First-principles data

Compound	Space group	Case	Theory	Remark	Result	lab value
trigonal Sc3Ni2Cu	P-3m1, #164	-	r2SCAN	-	calculated density 5.456 g/cc; average nearest-neighbor distance ⟨dNN⟩ 2.720 Å; lattice parameter along the a axis 4.490 Å; c-axis lattice parameter 11.01 Å; average Ni-site bond length (first coordination sphere) 2.863 Å	-
Re3Pt12Cu	P4/mmm	-	r2SCAN	-	calculated density 20.64 g/cc; average nearest-neighbor distance ⟨dNN⟩ 2.736 Å; lattice parameter along the a axis 3.903 Å; c-axis lattice parameter 15.65 Å; average distance from the Re site to its 12 nearest neighbors 2.763 Å	-
tetragonal HfRh	P4/mmm, #123	-	PBEsol	-	calculated density 13.91 g/cc; average nearest-neighbor distance ⟨dNN⟩ 2.795 Å; lattice parameter along the a axis 3.194 Å; c-axis lattice parameter 3.292 Å; average distance from the Hf site to its 12 nearest neighbors 2.928 Å	-
rhombohedral ZnTe	R-3m, #166	-	rev-vdW-DF2	-	calculated density 5.706 g/cc; average nearest-neighbor distance ⟨dNN⟩ 2.670 Å; lattice parameter along the a axis 4.307 Å; c-axis lattice parameter 20.97 Å; average distance from the Zn site to its 4 nearest neighbors 2.706 Å	ZnTe (cubic, F-43m): density = 5.636 g/cm³ (single crystal, 298 K)
Pb2AlTaO6	P4/mmm	-	r2SCAN	-	calculated density 9.738 g/cc; average nearest-neighbor distance ⟨dNN⟩ 2.087 Å; lattice parameter along the a axis 3.954 Å; c-axis lattice parameter 7.836 Å; average distance from the Al site to its 6 nearest neighbors 1.961 Å	-
orthorhombic In2GaBN4	Amm2, #38	-	r2SCAN	-	calculated density 6.428 g/cc; average nearest-neighbor distance ⟨dNN⟩ 1.816 Å; lattice parameter along the a axis 3.220 Å; b-axis lattice constant 6.308 Å; c-axis lattice parameter 9.314 Å; average distance from the B site to its 4 nearest neighbors 1.725 Å	-
rhombohedral Ti7W6	R-3m, #166	-	r2SCAN	-	calculated density 10.82 g/cc; average nearest-neighbor distance ⟨dNN⟩ 2.670 Å; lattice parameter along the a axis 5.213 Å; c-axis lattice parameter 28.14 Å; average distance from the W site to its 12 nearest neighbors 2.837 Å	-
Zn6Se5Te	P-3m1	-	r2SCAN	-	calculated density 6.470 g/cc; average nearest-neighbor distance ⟨dNN⟩ 2.649 Å; lattice parameter along the a axis 3.793 Å; c-axis lattice parameter 18.85 Å; average distance from the Zn site to its 6 nearest neighbors 2.697 Å	-
BeCd5O6	P3m1	-	HSE06	-	calculated density 6.152 g/cc; average nearest-neighbor distance ⟨dNN⟩ 2.056 Å; lattice parameter along the a axis 3.484 Å; c-axis lattice parameter 17.13 Å; average O-site bond length (first coordination sphere) 2.136 Å	-
gupeiite (Fe3Si)	-	+2.4% uniaxial strain along [001]	PBEsol	-	calculated density 7.643 g/cc; average nearest-neighbor distance ⟨dNN⟩ 2.399 Å; shortest Fe–neighbor distance in the first coordination shell 2.399 Å; distance from Fe to its farthest first-shell neighbor 2.399 Å; mean transverse strain ε_trans -0.879 %	unstrained Fe3Si (Fm-3m): density = 7.191 g/cm³ (single crystal, 293 K)
Re2AlGaSi2	Pmma	-	HSE06	-	calculated density 10.83 g/cc; average nearest-neighbor distance ⟨dNN⟩ 2.552 Å	-
monoclinic Na2MgZrSeS3	C2/m, #12	C2/m order with 50% unlike pairs	HSE06	-	calculated density 3.350 g/cc; average nearest-neighbor distance ⟨dNN⟩ 2.666 Å; lattice parameter along the a axis 13.18 Å; b-axis lattice constant 7.576 Å; c-axis lattice parameter 8.005 Å; conventional unit cell angle β 123.4 deg	-
SrTaO2	C2/m	-	r2SCAN	-	calculated density 9.339 g/cc; average nearest-neighbor distance ⟨dNN⟩ 2.302 Å; lattice parameter along the a axis 5.829 Å; b-axis lattice constant 3.366 Å; c-axis lattice parameter 5.784 Å; conventional unit cell angle β 109.6 deg	-
orthorhombic YTaO4	Cmc2_1, #36	-	r2SCAN	-	calculated density 7.025 g/cc; average nearest-neighbor distance ⟨dNN⟩ 1.999 Å; lattice parameter along the a axis 3.853 Å; b-axis lattice constant 15.13 Å; c-axis lattice parameter 5.414 Å; average distance from the Y site to its 6 nearest neighbors 2.364 Å	YTaO4 (phase not stated): density = 7.5 g/cm³ (Nb-activated phosphor)
monoclinic TiMo2S8	C2/m, #12	-	r²SCAN+rVV10	-	calculated density 3.623 g/cc; average nearest-neighbor distance ⟨dNN⟩ 2.273 Å; lattice parameter along the a axis 10.10 Å; b-axis lattice constant 7.069 Å; c-axis lattice parameter 6.486 Å; conventional unit cell angle β 100.8 deg	-
trigonal HfZrSnO6	P3m1, #156	-	r2SCAN	-	calculated density 8.229 g/cc; average nearest-neighbor distance ⟨dNN⟩ 2.185 Å; lattice parameter along the a axis 3.554 Å; c-axis lattice parameter 8.936 Å; average distance from the Sn site to its 8 nearest neighbors 2.199 Å	-
cubic Ag3VO4	P-43m, #215	-	r2SCAN	-	calculated density 5.984 g/cc; average nearest-neighbor distance ⟨dNN⟩ 1.950 Å; lattice parameter along the a axis 4.956 Å; average distance from the V site to its 4 nearest neighbors 1.728 Å	-
monoclinic Ta2Si3	C2/m, #12	-	r2SCAN	-	calculated density 9.899 g/cc; average nearest-neighbor distance ⟨dNN⟩ 2.578 Å; lattice parameter along the a axis 8.953 Å; b-axis lattice constant 3.540 Å; c-axis lattice parameter 6.311 Å; conventional unit cell angle β 131.5 deg	-
tetragonal Sb2O2Te	I4/mmm, #139	-	PBEsol	-	calculated density 7.332 g/cc; average nearest-neighbor distance ⟨dNN⟩ 2.477 Å; lattice parameter along the a axis 3.854 Å; c-axis lattice parameter 12.29 Å; average distance from the Sb site to its 4 nearest neighbors 2.269 Å	-
monoclinic ordered Mg0.5Zn0.5SiP2O8	C2/m, #12	-	r2SCAN	-	calculated density 3.621 g/cc; average nearest-neighbor distance ⟨dNN⟩ 1.575 Å; lattice parameter along the a axis 14.50 Å; b-axis lattice constant 5.040 Å; c-axis lattice parameter 7.561 Å; conventional unit cell angle β 119.3 deg	-
tetragonal Sr2SnTiO6	P4/mmm, #123	-	PBEsol	-	calculated density 5.752 g/cc; average nearest-neighbor distance ⟨dNN⟩ 2.123 Å; lattice parameter along the a axis 3.989 Å; c-axis lattice parameter 7.943 Å; average distance from the Sn site to its 6 nearest neighbors 2.015 Å	-
tetragonal YCrCo6	P4/mmm, #123	-	PBEsol	doubtful	calculated density 8.631 g/cc; average nearest-neighbor distance ⟨dNN⟩ 2.436 Å; lattice parameter along the a axis 3.643 Å; c-axis lattice parameter 7.170 Å; average distance from the Co site to its 12 nearest neighbors 2.566 Å	-
hexagonal NbIrCo	P6_3/mmc, #194	-	r2SCAN	-	calculated density 13.79 g/cc; average nearest-neighbor distance ⟨dNN⟩ 2.519 Å; lattice parameter along the a axis 4.232 Å; c-axis lattice parameter 5.345 Å; average distance from the Ir site to its 14 nearest neighbors 2.769 Å	-
cubic Ti3Ge	Pm-3n, #223	-	r2SCAN	-	calculated density 5.618 g/cc; average nearest-neighbor distance ⟨dNN⟩ 2.593 Å; lattice parameter along the a axis 5.037 Å; average distance from the Ti site to its 14 nearest neighbors 2.927 Å	-
trigonal BaKNiF6	P312, #149	-	PBEsol	-	calculated density 3.795 g/cc; average nearest-neighbor distance ⟨dNN⟩ 2.034 Å; lattice parameter along the a axis 5.853 Å; c-axis lattice parameter 5.149 Å; average distance from the K site to its 4 nearest neighbors 2.514 Å	-
monoclinic La4PTe2Se	P2/m, #10	-	r2SCAN	-	calculated density 6.139 g/cc; average nearest-neighbor distance ⟨dNN⟩ 3.056 Å; lattice parameter along the a axis 7.635 Å; b-axis lattice constant 4.400 Å; c-axis lattice parameter 7.833 Å; conventional unit cell angle β 108.9 deg	-
orthorhombic TiV2CrN4	Imma, #74	Imma order with 62% unlike pairs	PBEsol	doubtful	calculated density 6.169 g/cc; average nearest-neighbor distance ⟨dNN⟩ 2.048 Å; lattice parameter along the a axis 5.818 Å; b-axis lattice constant 8.212 Å; c-axis lattice parameter 5.809 Å	-
monoclinic Sc2Ga2SnO8	C2/m, #12	-	r2SCAN	-	calculated density 5.192 g/cc; average nearest-neighbor distance ⟨dNN⟩ 1.990 Å; lattice parameter along the a axis 11.26 Å; b-axis lattice constant 3.112 Å; c-axis lattice parameter 10.22 Å; conventional unit cell angle β 121.8 deg	-
tetragonal Pd5TlSb	P4/mmm, #123	-	r2SCAN	-	calculated density 11.51 g/cc; average nearest-neighbor distance ⟨dNN⟩ 2.705 Å; lattice parameter along the a axis 4.106 Å; c-axis lattice parameter 7.341 Å; average distance from the Tl site to its 12 nearest neighbors 2.886 Å	-
La2CoFeSi4	Amm2	-	r2SCAN	-	calculated density 5.864 g/cc; average nearest-neighbor distance ⟨dNN⟩ 2.509 Å; lattice parameter along the a axis 4.009 Å; b-axis lattice constant 4.141 Å; c-axis lattice parameter 17.23 Å; average distance from the Co site to its 4 nearest neighbors 2.293 Å	-
HfPt2Se6	C2/m	-	r²SCAN+D3(BJ)	-	calculated density 8.256 g/cc; average nearest-neighbor distance ⟨dNN⟩ 2.531 Å; lattice parameter along the a axis 12.29 Å; b-axis lattice constant 3.713 Å; c-axis lattice parameter 10.31 Å; conventional unit cell angle β 116.9 deg	-
orthorhombic W2Ag	Fmmm, #69	-	r2SCAN	-	calculated density 16.08 g/cc; average nearest-neighbor distance ⟨dNN⟩ 2.714 Å; lattice parameter along the a axis 3.182 Å; b-axis lattice constant 4.404 Å; c-axis lattice parameter 14.02 Å; average distance from the W site to its 14 nearest neighbors 2.941 Å	-